{"compound": "ScRuSn", "space_group": "I4/mmm", "method": "r2SCAN", "shear modulus [GPa]": 45, "Young's modulus [GPa]": 116}
{"compound": "VAl8", "space_group": "I4/mmm", "method": "r2SCAN", "bulk modulus [GPa]": 97}
{"compound": "Ti2Sn3O10", "space_group": "Cmm2", "system": "(010) surface", "method": "PET-MAD, on structures that it relaxed and DFT didn't", "remark": "on (010), O next to Sn, H to O", "barrier to splitting adsorbed H2O by a learned potential, which relaxed the structures [eV]": 0.11, "transition-state energy for splitting H2O by a learned potential, which relaxed the structures [eV]": -0.95, "energy of H2O's fragments side by side by a learned potential, which relaxed the structures [eV]": -1.05}
{"compound": "monoclinic Hf₂NiSi₂", "space_group": "#12", "system": "(201̄) surface plane", "method": "the study of adsorption in BEEF-vdW (on RPBE's structures)", "spread of the adsorption energy of O over BEEF-vdW's ensemble [eV]": 0.32, "spread of the adsorption energy of C over BEEF-vdW's ensemble [eV]": 0.30, "spread of the adsorption energy of C less that of O over BEEF-vdW's ensemble [eV]": 0.38}
{"compound": "tetragonal Y₄Ag", "space_group": "#87", "method": "r2SCAN", "largest atomic moment [μB]": 0.08, "magnetisation [T]": 0.00, "size of the spin polarisation at Fermi level [%]": 0.00, "lead of parallel spins over the best other order [meV per magnetic atom]": -7}
{"compound": "orthorhombic MnPd₅", "space_group": "#65", "method": "r2SCAN", "density [g/cm³]": 10.92, "energy above competing phases [meV/atom]": -6, "cohesive energy [eV/atom]": 4.22, "states at Fermi level [per eV per atom]": 0.71}
{"compound": "monoclinic Ni₄GeSi₃", "space_group": "#11", "system": "(012) surface plane", "method": "r2SCAN", "remark": "on (012), next to Ni", "barrier to splitting gaseous H2 in r2SCAN [eV]": 0.38, "transition-state energy for splitting H2 in r2SCAN [eV]": 0.38}
{"compound": "BaAl2Te4", "space_group": "P4/nbm", "method": "the study of doping limits (r²SCAN+rVV10, against HSE06's band edges)", "n-type doping limit below the conduction-band bottom [eV]": -0.13, "p-type doping limit above the valence-band top [eV]": 0.11, "higher doping limit [eV]": 0.11}
{"compound": "monoclinic Ti₄₇CrIn₁₆", "space_group": "#8", "method": "r2SCAN", "net magnetic moment [μB/atom]": 0.03}
{"compound": "tetragonal Al₂GeSe", "space_group": "#122", "method": "r2SCAN", "formation energy [eV/atom]": -0.44}
{"compound": "triclinic Ag₂CrF₈", "space_group": "#2", "method": "r2SCAN", "computed band gap [eV]": 0.10}
{"compound": "cubic Mg₃HgTe₄", "space_group": "#215", "method": "derived from HSE06, and from the study of doping limits (r²SCAN, against HSE06's band edges)", "span between the two doping limits [eV]": 1.67}
{"compound": "CaTm2Te4", "space_group": "P2/m", "method": "r²SCAN+rVV10", "formation energy [eV/atom]": -1.70}
{"compound": "rhombohedral SnNb(PO₄)₃", "space_group": "#161", "method": "r²SCANh", "volume [Å³/atom]": 14.3}
{"compound": "tetragonal Pd₄ZnIn₃", "space_group": "#123", "method": "r2SCAN", "formation energy [eV/atom]": -0.56}
{"compound": "NaZr2N3O12", "space_group": "R-3c", "system": "no spin", "method": "HSE06", "computed band gap [eV]": 4.92}